When an O atom (bonded to 2 Ga and 1 Zn; 3.14 Å from the defect) at interstitial H (charge +1; as a hydroxyl; nearest metals In at 2.6 Å, In at 2.6 Å, In at 2.9 Å, Ga at 3.1 Å and In at 3.1 Å) in amorphous InGaZnO4 of low density (5.24 g/cm³) is calculated with LAK on r2SCAN geometries (remark: such values missed their lab check; a learned potential made the glass; the sign means little, as η is near 1), the electric quadrupole coupling constant C_Q of the O-17 nucleus is -4.03 MHz.